Computed values

Q: What does r2SCAN give for hexagonal Hf2BiS (P63/mmc, hexagonal)?
A: The magnetization M is 0.00 μ_B/atom.